First-principles data

We ran r²SCAN on rhombohedral Ni2Co7La3 [#166] and found that its ρλ figure of merit along the worst transport axis is 157 ×10⁻¹⁶ Ω m² and its spin polarisation of the current is 14 %.
We ran r²SCAN on Sc3Ru2PdSn3 [P-62m] and found that its ρλ figure of merit along the worst transport axis is 24.5 ×10⁻¹⁶ Ω m².